Calculated properties

Crystal; Space group; Case; Method; Remark; Result
Al₄Ca₂CuGa₃; P-4m2; neutral Ga vacancy defect (5-fold site), 30-atom cell; HISS; -; density of states within about 0.4 eV of the Fermi level 0.261 states/eV per atom
In₆N₂P₃Sb; Pm; Ge incorporated on the P sublattice (site 3 of 3), 1 in 6; LDA; -; density of states within about 0.4 eV of the Fermi level 0.172 states/eV per atom
InN₂Ti₃; P6₃/mmc; neutral In-on-Ti antisite (6-fold site), 48-atom cell; HSE06; -; density of states within about 0.4 eV of the Fermi level 0.427 states/eV per atom
GeNi₃Pd₃Si₅; P4mm; Fe incorporated on the Ni sublattice (site 2 of 3), 1 in 12; SOGGA; -; density of states within about 0.4 eV of the Fermi level 0.272 states/eV per atom
Nb3WV2C6; Pm; neutral V vacancy (site 1 of 2), 24-atom cell; r2SCAN; -; density of states within about 0.4 eV of the Fermi level 0.364 states/eV per atom
Al₄Ge₂La₂Rh; C2/m; neutral Ge vacancy defect, 36-atom cell; HISS; -; density of states within about 0.4 eV of the Fermi level 0.337 states/eV per atom
STa₃Te₇W; Cm; -; LDA; doubtful: the cell's symmetry or starting geometry may have kept it from a lower structure; density of states within about 0.4 eV of the Fermi level 0.619 states/eV per atom
Ca4Pd2N; I4/mmm; -; HSE06; -; density of states within about 0.4 eV of the Fermi level 0.379 states/eV per atom
Ge₃NiSr; I4mm; -; PBEsol; -; density of states within about 0.4 eV of the Fermi level 0.330 states/eV per atom
CN₂O₂Yb₂; P-3m1; -; HSE06; -; density of states within about 0.4 eV of the Fermi level 0.775 states/eV per atom
LaNi₃Si₂; P6₃/mmc; -; HSE06; -; density of states within about 0.4 eV of the Fermi level 0.441 states/eV per atom
HfSb2; P4/nmm; neutral Sb-on-Hf antisite, 24-atom cell; r²SCAN+D3(BJ); -; density of states within about 0.4 eV of the Fermi level 0.351 states/eV per atom
F₆LiW; Fm-3m; Na incorporated on the Li sublattice, 1 in 4; BEEF-vdW; doubtful: the average over energy may be far from the value at the Fermi level itself, and can even change the other way; density of states within about 0.4 eV of the Fermi level 1.021 states/eV per atom
Ba₃Fe₂O₉Pb; P-3m1; neutral Pb-on-Fe antisite, 30-atom cell; HSE06; -; "density of states within about 0.4 eV of the Fermi level 0.051 states/eV per atom; spin polarisation near the Fermi level 99.93 %; net spin moment of the cell 12 μB; largest spin moment on one atom 3.735 μB"
HfSi₂TaW₂; Fmm2; Ti incorporated on the W sublattice, 25% Ti; vdW-DF2; -; density of states within about 0.4 eV of the Fermi level 0.661 states/eV per atom
Zr2Pt3S5Se5; P3m1; neutral Se interstitial, 45-atom cell; rVV10; -; density of states within about 0.4 eV of the Fermi level 0.156 states/eV per atom
Fe₂InZr₂; P4/mbm; Ti incorporated on the Zr sublattice, 1 in 12; PBEsol; -; "density of states within about 0.4 eV of the Fermi level 0.944 states/eV per atom; spin polarisation near the Fermi level -19.40 %; net spin moment of the cell 15.06 μB; largest spin moment on one atom 1.579 μB"
Al₃GeIrSnY₃; P3; neutral Ge-on-Al antisite, 27-atom cell; r²SCAN+D3(BJ); -; density of states within about 0.4 eV of the Fermi level 0.318 states/eV per atom
YTi2Rh2; I4/mmm; -; HSE12; -; density of states within about 0.4 eV of the Fermi level 0.673 states/eV per atom
CNbSnTi; P-6m2; Pb incorporated on the Sn sublattice (next to 6 Nb and 6 Sn), 1 in 8; PBEsol; -; density of states within about 0.4 eV of the Fermi level 0.527 states/eV per atom
CuMnSe₄Sn; Imma; neutral Cu vacancy defect, 28-atom cell; r2SCAN; -; "density of states within about 0.4 eV of the Fermi level 0.288 states/eV per atom; spin polarisation near the Fermi level 38.26 %; net spin moment of the cell 13.67 μB; largest spin moment on one atom 3.697 μB"
NiCu2Al2; R3m; -; LDA; -; density of states within about 0.4 eV of the Fermi level 0.494 states/eV per atom
PdTa; P4/nmm; Mg incorporated on the Pd sublattice, 1 in 16; HSE06; -; density of states within about 0.4 eV of the Fermi level 0.456 states/eV per atom
manganese disulphide; -; P incorporated on the S sublattice in a sheet, 1 in 24; PBEsol; doubtful: the moment doesn't fit the electron count, so bands are partly filled on this k-mesh; "density of states within about 0.4 eV of the Fermi level 0.394 states/eV per atom; spin polarisation near the Fermi level -26.16 %; net spin moment of the cell 31.82 μB; largest spin moment on one atom 2.593 μB"